Calculated properties

PBEsol run on BaPd2P2 in I4/mmm finished: resistivity of a square wire of width 8 nm at 300 K = 32.6 uOhm cm
r2SCAN run on K3Pt4Pb4 in I-43m finished: formation enthalpy = -0.32 eV/atom
r2SCAN run on magnesium sulfide in F-43m finished: electronic contribution to the dielectric constant = 3.76, lowest zone-center optical phonon frequency = 336 cm^-1, ω_max(Γ) with LO–TO splitting = 433 cm^-1 [experiment: MgS (rock-salt, Fm-3m): electronic permittivity 5.11]
r2SCAN run on Y8Ge5As in I-4 finished: phonon-limited resistivity at 300 K along the most conductive direction (r2SCAN, with any spin-orbit correction) = 218.76 uOhm cm
r2SCAN run on Y2ReC2 in Pnma, (010) surface finished: vacuum work function = 3.51 eV
r2SCAN+rVV10 run on Li2Sr2Ge3 in Cmcm finished: ρ = 4.18 g/cm3, energy relative to the most stable decomposition products = 16 meV per atom, E_coh per atom = 3.35 eV/atom, total density of states (TDOS) at E_F = 0.39 per eV per atom
Boltzmann equation in the hybrid HSE06 run on Zr3Al3N in Fd-3m finished: coherence fraction κ_C/κ_L at 300 K (HSE06, BTE) = 3.32 %, HSE06-BTE average phonon linewidth normalized by frequency at 300 K = 0.52 %
the Bethe-Salpeter equation for an X-ray absorption spectrum (on r2SCAN's bands) run on K3NaMo2O8 in C2/c (remark: at one of O's 4 sites) finished: BSE absorption cross-section at the first O K-edge peak = 2.75 Mb
r2SCAN+rVV10 run on As2Te2S in R-3m finished: ρ = 5.65 g/cm3, energy relative to the most stable decomposition products = 28 meV per atom, E_coh per atom = 2.87 eV/atom
HSE06 run on LuYO2(O2) in P3m1 finished: theoretical energy band gap = 4.88 eV
Ziman's formula (on r2SCAN's electron-phonon coupling, with PBEsol's spin-orbit correction) run on TaNiB in Cmcm finished: phonon-limited TCR at 300 K (r2SCAN, including any SOC correction) = 0.388 % per K
r2SCAN run on V2GaN MAX phase finished: formation enthalpy = -0.87 eV/atom
r2SCAN run on LaNi2Sn2 in I4/mmm finished: V/N = 20.8 Å^3/atom
TASK run on Ca3GaN3 in C2/m finished: theoretical TASK band gap indirectness (E_dir − E_g) = 0.02 eV
Boltzmann equation in r2SCAN run on C5N4 in I-4, temperature: 300 finished: r²SCAN-calculated mean κ_ph at 300 K = 462.78 W/m-K, worst-direction phonon thermal conductivity k_ph at 300 K (Boltzmann transport, r2SCAN) = 460.31 W/m-K, ratio of largest to smallest principal lattice thermal conductivity at 300 K from the phonon Boltzmann equation at the r²SCAN level = 1.02, mean relative phonon linewidth at 300 K (BTE, r2SCAN) = 0.10 %, ratio of coherence conductivity κ_c to total lattice thermal conductivity κ_L at 300 K (BTE with the r2SCAN functional) = 0.00 %
time-dependent r2SCAN run on Nb5GaC2 in Immm finished: main EELS peak energy (TDDFT) = 21.7 eV
HSE06 run on Mg4TeSe3 in R3m finished: theoretical energy band gap = 2.43 eV
r2SCAN run on CaTi3N4 in R-3m finished: ρ = 4.78 g/cm3, energy relative to the most stable decomposition products = 13 meV per atom, E_coh per atom = 6.19 eV/atom, total density of states (TDOS) at E_F = 0.26 per eV per atom
r2SCAN with independent particles and G0W0's gap run on Sr2MgWO6 in I4/m, gap: G0W0, wavelength: 365, thickness: 500 finished: polarization anisotropy of the absorption onset = 0.01 eV, linear absorption coefficient at a wavelength of 365 nm = 0.00 per μm, photovoltaic efficiency limit for an absorber thickness of 500 nm = 0.0 %, electronic contribution to the relative permittivity at the independent-particle level = 3.99, V_d = 33.1
Boltzmann equation in the hybrid HSE06 run on MgMnTe2 in I-42d, temperature: 300 (remark: without scattering by spins) finished: average lattice thermal conductivity at 300 K (HSE06) = 12.06 W/m-K, lattice thermal conductivity along the least conductive direction at 300 K (BTE, HSE06) = 11.81 W/m-K, lattice thermal conductivity anisotropy ratio κ_max/κ_min at 300 K (BTE, HSE06) = 1.03
r2SCAN run on chalcopyrite MgSiAs2 in I-42d finished: r2SCAN-BTE phonon thermal conductivity at 300 K, maximised over all directions = 21.35 W/m-K, κ_L(isotopically pure)/κ_L(natural) − 1 (r2SCAN, 300 K) = 1.1 %
r2SCAN run on Zn2TeSe in I-42d finished: incompressibility = 57 GPa
r2SCAN+rVV10 run on Y3AuO in Cmcm finished: V/N = 21.0 Å^3/atom
r2SCAN run on tungsten tetraboride (20-21) surface in P63/mmc finished: surface energy = 3.04 J/m^2
r2SCAN run on calcium ferrite-type magnesium aluminate (001) surface finished: surface energy = 1.18 J/m^2 [experiment: MgAl2O4 (spinel, Fd-3m): mean surface energy 1.8 J/m² (surface enthalpy, average over faces, derived indirectly, oxide melt solution calorimetry)]
the bands' velocities (r2SCAN, with PBEsol's spin-orbit correction) run on Zr3PbO in Cmcm finished: plasma frequency (r2SCAN, with any SOC correction) = 2.89 eV
G0W0 with the Wannier-Mott model (from r2SCAN) run on MgAl2GeN4 in I-42m (remark: with the binding by the Wannier-Mott model) finished: theoretical optical energy gap from BSE on top of G0W0 = 5.25 eV, lowest direct exciton energy (G0W0+BSE) = 5.25 eV
AMSET without the carriers' screening of phonons (r2SCAN's bands fitted to HSE06's, with spin-orbit coupling) run on HgCdTe2 in P-4m2 finished: fraction of electron scattering due to polar phonons in the pure crystal at 600 K = 97 %, n-type power factor anisotropy at 600 K (AMSET, best-axis peak over worst-axis value at the same doping) = 1.0, maximum n-type power factor along the best axis at 600 K (AMSET) = 3.6 μW/(cm K²), electrical conductivity σ calculated with AMSET for 10¹⁹ cm⁻³ electron doping at 600 K = 460 S/cm, μ_n from AMSET at 600 K and 10¹⁹ electrons/cm³ = 287 cm²/Vs
r2SCAN run on V5B6 (101) surface in Cmmm finished: vacuum work function = 4.66 eV
r2SCANh run on alpha-NbO2 in I41/a finished: formation enthalpy = -2.81 eV/atom [experiment: formation enthalpy -796.2 kJ/mol (298 K)]
r2SCAN run on AsPO5 in P41212 finished: G = 66 GPa, Young's modulus (Y) = 169 GPa
r2SCAN+U run on CaCu(SeO3)2 in C2/c finished: theoretical energy band gap = 2.35 eV